Calculated properties

When orthorhombic Lu2ReC2 (Pnma, orthorhombic) (relaxed using the r2SCAN functional, b the shortest axis and c the longest) is calculated with LAK + Boltzmann transport with a constant relaxation time (remark: the same calculation in r2SCAN missed its lab check on Hall coefficients for a constant mean free path), the ordinary Hall effect (OHE) coefficient in a weak a-axis magnetic field at 295 K (negative for electrons) is -3.85 ×10⁻¹⁰ m³/C, the ordinary Hall coefficient for B ∥ b and ωcτ ≪ 1 at 295 K (RH < 0 for electrons) is 10.6 ×10⁻¹⁰ m³/C, the low-field ordinary Hall coeff. (295 K, B ∥ c, n-type negative) is -4.54 ×10⁻¹⁰ m³/C and the orientationally averaged weak-field ordinary Hall coefficient at 295 K is 0.732 ×10⁻¹⁰ m³/C.